According to DFT (PBEsol), the band of the symmetric N-H stretch of NH2 bonded to Si (one mode per cell) at the reacting site after the step N-H* + MoF6 → N-MoF5* + HF on β-Si3N4(0001) with 6.0 NH2 and 6.0 NH per nm² (1.5 nm² cell) (remark: such values missed their lab check in r2SCAN+rVV10; the product may have lower forms) has a harmonic wavenumber of 3405 cm-1. At the RPBE at r²SCAN's lattice level, the H interstitial (H_i) in silicon-I (charge +1, D3d symmetry, local vibrational mode: the only one, an asymmetric Si-H-Si stretch) (remark: rough, as the stretch pulls hard on its neighbours) shows a harmonic mode frequency ω (64-site supercell, Brillouin zone sampled at one point) of 2090 cm-1. At the rev-vdW-DF2 level, the band of the O-H stretch of OH bonded to Ge (3 modes per cell) at the reacting site before the step O-H* + MoO2Cl2 → O-MoO2Cl* + HCl on (OH + H)/Ge(100)-(2×1) with one pair on every dimer and all pairs oriented alike along the row (A_cell = 1.3 nm²) shows a harmonic vibrational frequency (intensity-weighted average) of 3622 cm-1. At the DFT (PBEsol) level, the band of the O-H stretch of OH bonded to two Hf (one mode per cell) at the reacting site before the step O-HfCl3* + H2O → O-HfCl2(OH)* + HCl (earlier: HfCl4 binds at O-H and loses Cl as HCl) on hydroxylated m-HfO2(-111) with 2.3 terminal and 2.3 bridging OH groups per nm² (A_cell = 1.3 nm²) (remark: such values missed their lab check in r2SCAN+rVV10) shows a harmonic wavenumber of 3657 cm-1. According to r²SCAN+rVV10, the band of the bend of OH bonded to Si (mixed with the rock of CH3 bonded to N; the higher in wavenumber of 2 such; one mode per cell) at the reacting site before the step O-Hf(C5H5)(NMe2)2* → O-HfH(C5H5)(NMe2)* + MeN=CH2 (earlier: HfCp(NMe2)3 binds at O-H and loses NMe2 as HNMe2) on hydroxylated α-cristobalite SiO2(101) (single silanols, 4.9 OH/nm²) (A_cell = 1.6 nm²) (remark: such values missed their lab check in r2SCAN+rVV10) has a harmonic wavenumber of 1186 cm-1. According to r²SCAN+rVV10, the band of the bend of OH bonded to two Al (the highest in wavenumber of 3 such; 4 modes per cell) at the reacting site after the step O-H* + MoF6 → O-MoF5* + HF on hydroxylated α-Al2O3(0001) surface with 15.3 bridging OH groups per nm² (A_cell = 1.4 nm²) (remark: such values missed their lab check in r2SCAN+rVV10; the product may have lower forms) has a harmonic vibrational frequency (intensity-weighted average) of 963 cm-1 and a harmonic vibrational frequency upon H-to-D isotopic substitution of 739 cm-1. At the rev-vdW-DF2 level, the band of the Si-H stretch of SiH bonded to Ge and two Si (one mode per cell) at the reacting site after the step AsH3(g) → AsH2* + H* (at the two atoms of one dimer (bare Si and bare Si)) on clean Si0.5Ge0.5(001)-2×1 (A_cell = 2.5 nm²) (remark: the product may have lower forms) shows a harmonic wavenumber of 2080 cm-1. At the DFT (PBEsol) level, the band of the wag of NH2 bonded to two Mo (one mode per cell) at the reacting site after the step NH3 → NH2* + H* (NH3 dissociates at a bond to H) on pristine Mo(110) (A_cell = 1.1 nm²) (remark: such values missed their lab check in r2SCAN+rVV10; the product may have lower forms) shows a harmonic wavenumber of 687 cm-1. At the r2SCAN meta-GGA level, the H–Be complex (H_i–Be_Ga) in wurtzite gallium nitride (P63mc, No. 186) (charge 0, C3v symmetry, local vibrational mode: the 5th highest of 5, 2-fold degenerate, in a phonon gap) (remark: its lab check passed, but had no case like this) shows a harmonic wavenumber of 433 cm-1 and a harmonic vibrational frequency of the deuterated defect (H → D) of 415 cm-1. According to ωB97X-D3(BJ), gaseous InBr2I⁺ (doublet, cation of: dibromoiodoindium) has an ω_1 (harmonic, 6 modes in ascending order) of 42 cm-1, an ω_2 (harmonic, 6 modes in ascending order) of 64 cm-1, an ω_3 (harmonic, 6 modes in ascending order) of 96 cm-1, an ω_4 (harmonic, 6 modes in ascending order) of 162 cm-1, an ω_5 (harmonic, 6 modes in ascending order) of 230 cm-1 and an ω_6 (harmonic, 6 modes in ascending order) of 351 cm-1. According to DFT (PBEsol), the band of the O-H stretch of hydrogen-bonded OH bonded to Si (12 modes per cell) on 4H-SiC(0001), with one OH on each top Si atom (1.0 nm² cell) (remark: an idealized termination) has a harmonic vibrational frequency (intensity-weighted average) of 3459 cm-1. According to ωB97X-D3(BJ), gaseous RuO2H⁺ (triplet, rearranged, cation of: hydridodioxoruthenium) has an ω_1 (harmonic, 6 modes in ascending order) of 160 cm-1, an ω_2 (harmonic, 6 modes in ascending order) of 417 cm-1, an ω_3 (harmonic, 6 modes in ascending order) of 762 cm-1, an ω_4 (harmonic, 6 modes in ascending order) of 800 cm-1, an ω_5 (harmonic, 6 modes in ascending order) of 1091 cm-1 and an ω_6 (harmonic, 6 modes in ascending order) of 3751 cm-1.